DFT results

When Al(111) is calculated with r2SCAN+rVV10, the work function φ is 4.1 eV. When the gas-phase dissociative ionization e⁻ + BMe(OtBu) → B(OtBu) + CH3⁺ + 2 e⁻ is calculated with CCSD(T)//ωB97X-D3(BJ) (remark: not checked against measurements), the thermochemical onset at 0 K is 12.03 eV.